{"formula": "gas-phase proton-transfer reaction Ti(CH3)Cl3 + N2H4 → Ti(NH2NH)Cl3 + CH4", "xc": "ωB97X-D3(BJ)", "Ti-C distance (reacting bond in the first reactant) [Å]": 2.01, "Ti-C Mayer bond order (reacting bond in the first reactant)": 1.20, "Hirshfeld charge on the Ti in the first reactant [e]": 0.45, "H-N distance (reacting bond in the second reactant) [Å]": 1.02, "H-N Mayer bond order (reacting bond in the second reactant)": 0.99}
{"formula": "the reactant complex of the gas-phase ligand exchange Ti(N(CH3)2)3Cp + AlH3 → TiH(N(CH3)2)3 + AlH2Cp", "case": "singlet", "xc": "ωB97X-D3(BJ)", "Ti-C distance (bond that the reaction breaks) [Å]": 2.34, "Ti-C Mayer bond order (bond that the reaction breaks)": 2.07, "Al-H distance (bond that the reaction breaks) [Å]": 1.61, "Al-H Mayer bond order (bond that the reaction breaks)": 0.87, "Ti-H distance (bond that the reaction forms) [Å]": 3.36, "Ti-H Mayer bond order (bond that the reaction forms)": 0.10}
{"formula": "intermediate minimum on the potential energy surface for the gas-phase ligand exchange Rh(CH2CHCH2)3 + TiCl4 → Rh(CH2CHCH2)2Cl + Ti(CH2CHCH2)Cl3", "case": "singlet, with both the old and the new bonds", "xc": "ωB97X-D3(BJ)", "Ti-C distance (bond that the reaction forms) [Å]": 2.14, "Ti-C Mayer bond order (bond that the reaction forms)": 1.02}
{"formula": "gas-phase proton-transfer reaction Ti(CH3)Cl3 + CH3OH → Ti(CH3O)Cl3 + CH4", "xc": "ωB97X-D3(BJ)", "Ti-C distance (reacting bond in the first reactant) [Å]": 2.01, "Ti-C Mayer bond order (reacting bond in the first reactant)": 1.20, "Hirshfeld charge on the Ti in the first reactant [e]": 0.45, "H-O distance (reacting bond in the second reactant) [Å]": 0.96, "H-O Mayer bond order (reacting bond in the second reactant)": 0.98}